| crystal | case | functional | remark | excess normal force per unit width per face along the 5.04 Å cell edge (positive in tension) [N/m] | excess in-plane normal force per unit width per face perpendicular to the 5.04 Å cell edge (positive in tension) [N/m] | per-face excess shear stress magnitude along the 5.04 Å cell vector [N/m] |
|---|---|---|---|---|---|---|
| Pca2_1 Hf0.5Zr0.5O2 (101) slab in vacuum (8 cation layers) | polar axis c, Hf and Zr in alternate planes, with 2 × (F⁻ added on the positive face and O replaced by F on the negative face) per 37 Å² cell | r2SCAN+rVV10 | not checked against measurements; includes the effect of the field from its faces' net charge; it may have no barrier to the lower form; only metastable | 0.87 | 5.23 | 0.83 |